Computed values

rhombohedral lithium bismuth chloride LiBiCl6 (space group #148), Na_Li center, 1 out of 4 by PBEsol => lattice parameter a 6.325 angstrom, unit-cell edge length c 17.44 angstrom, doped-site bond distance d_avg, averaged over the 6 nearest neighbours 2.789 angstrom, ΔV/V (per-atom volumes) 2.641 %
monoclinic hafnium disilicide (space group #15), Ge_Si center (next to 4 Hf and 4 Si), 1 out of 20 by r2SCAN => lattice parameter a 3.662 angstrom, lattice parameter b 14.62 angstrom, unit-cell edge length c 3.642 angstrom, doped-site bond distance d_avg, averaged over the 8 nearest neighbours 2.712 angstrom, ΔV/V (per-atom volumes) 0.430 %
trigonal Mo2W2S3Se5 (space group #156), Fe_Mo center (site 1 of 2), 1 out of 6 by PBE+D3(BJ) => lattice parameter a 3.227 angstrom, unit-cell edge length c 24.93 angstrom, doped-site bond distance d_avg, averaged over the 6 nearest neighbours 2.376 angstrom, ΔV/V (per-atom volumes) -0.505 %
1T-PtSe2 (space group P-3m1) by PBE+D3(BJ) => lattice parameter a 3.772 angstrom, unit-cell edge length c 4.808 angstrom, theoretical density 9.897 g/cc, average nearest-neighbour interatomic distance 2.527 angstrom, mean interlayer spacing ⟨d⟩ 4.808 angstrom [measured: a = 3.732, c = 5.072 Å (CdI2 type), density 9.53 g/cm³]